Ag1 I6 Li1 Pd1 (space group P312) | r2SCAN+rVV10 | theoretical E_gap: 0.14 eV
Cl4 Nb1 O1 Tl1 (space group C2) | hybrid DFT (HSE06) | theoretical E_gap: 2.62 eV
RbGeTaS5 (space group P-1) | r2SCAN+rVV10 | theoretical E_gap: 1.19 eV [experiment: band gap 1.92 eV (triclinic)]
Co1 O6 Sc1 Zn3 (space group R3m) | r2SCAN+U | theoretical E_gap: 0.58 eV